Calculated properties

In$_2$Ga$_2$B$_2$AsSb$_5$ (Pmm2) was studied in PET-OMAD-S (machine-learned potential), where its B$_0$ equals 60 GPa.

Within DFT-PBEsol, Zn$_2$HgCdTe$_4$ (Cm) is found to have a B$_0$ of 45 GPa.

Within PET-MAD-S 1.6 (machine-learned potential), Au$_2$PtLa$_8$ (C2/m) is found to have a B$_0$ of 34 GPa.

Within DFT-PBEsol, antifluorite IrK$_2$Br$_6$ is found to have a B$_0$ of 17 GPa.

Al$_2$In$_3$P$_5$ (Cm) was studied in PET-MAD-S 1.6 (machine-learned potential), where its B$_0$ equals 70 GPa.

triclinic AuBrTe2 (P1) was studied in r²SCAN+D3(BJ), where its B$_0$ equals 36 GPa.

Ta$_2$Nb$_3$Ti$_3$C$_6$ (Pm) was studied in PET-OMAD-S (machine-learned potential), where its B$_0$ equals 236 GPa.

NbW$_2$TiSe$_8$ (P$\bar{6}$m2) was studied in rVV10, where its B$_0$ equals 48 GPa.

In2Se5 (I4/m) was studied in DFT-PBEsol, where its B$_0$ equals 24 GPa.

NiY$_2$P (Amm2) was studied in SevenNet-0 (machine-learned potential), where its B$_0$ equals 82 GPa.

Within DFT-PBEsol, Mo$_4$W$_5$Ta (P4/mmm) is found to have a B$_0$ of 296 GPa.

Within DFT-r2SCAN, Ca3MgF8 (Immm) is found to have a B$_0$ of 77 GPa.

Within EAM (force field), Al$_3$Ti$_2$ (P4/m) is found to have a B$_0$ of 134 GPa.

NiCoSi (Pnma) was studied in MACE-MPA-0 (machine-learned potential), where its B$_0$ equals 211 GPa.

Mg2V3O8 (C2/m) was studied in PET-OMat-S (machine-learned potential), where its B$_0$ equals 132 GPa.

Within DFT-PBEsol, Ir$_2$Ti$_2$Lu (Fmmm) is found to have a B$_0$ of 161 GPa.

In$_5$Zn$_2$ZrHf$_3$ (Pm) was studied in DFT-r2SCAN, where its B$_0$ equals 101 GPa.

Al$_3$PAs$_2$ (C2/m) was studied in DFT-PBEsol, where its B$_0$ equals 95 GPa.

Within EAM (force field), Pt$_9$Ti$_2$Zr (P$\bar{3}$m1) is found to have a B$_0$ of 187 GPa.

Al$_3$ZnCo$_2$ (P4/mmm) was studied in DFT-PBEsol, where its B$_0$ equals 134 GPa.

Within PET-OMat-S (machine-learned potential), Hf2TiPd2Ni2As4 (Pm) is found to have a B$_0$ of 129 GPa.

Within PET-OMat-S (machine-learned potential), ZnHgSe$_2$ (I$\bar{4}$2d) is found to have a B$_0$ of 48 GPa.

Within MACE-MPA-0 (machine-learned potential), Cd$_4$Ni$_{16}$Lu$_3$Y (P$\bar{4}$3m) is found to have a B$_0$ of 130 GPa.

Within PET-OMat-S (machine-learned potential), Rb2PdCl3I (Amm2) is found to have a B$_0$ of 10 GPa.